Q: What does HSE06 hybrid DFT give for SrMgSi3 in #119 (at the lattice parameters of SrMgAl3)?
A: The average DOS within approximately ±0.2 eV of the Fermi level is 0.235 states/eV per atom.

Q: What does r2SCAN meta-GGA give for EuCoGe3 in #107?
A: The average DOS within approximately ±0.2 eV of the Fermi level is 0.710 states/eV per atom, the electron spin polarization in an energy window around EF is 53.50 % and the largest local spin magnetic moment μ_spin is 6.747 μB.

Q: What does HSE06+D3(BJ) give for Pt3TeSSe4 in #156 (-1% equibiaxial strain in (0001)) (remark: doubtful: it relaxed to a cell whose proportions differ from the given one's by over 8%)?
A: The volume per atom is 19 Å³ per atom.

Q: What does DFT (PBEsol) give for Ga2SbSe in #123 (remark: doubtful)?
A: The Fermi velocity averaged over the Fermi surface is 9.249 10⁵ m/s.